Calculated properties

1. Ru₂TiHfO₈ (space group #10), -1.2% uniaxial strain along [100]: DFT (PBE) (remark: doubtful: the average over energy may be far from the value at the Fermi level itself, and can even change the other way) N(E) within ~0.4 eV of EF 0.661 states/eV per atom
2. Bi₇AsSe₄ (space group #156): r2SCAN+rVV10 N(E) within ~0.4 eV of EF 0.364 states/eV per atom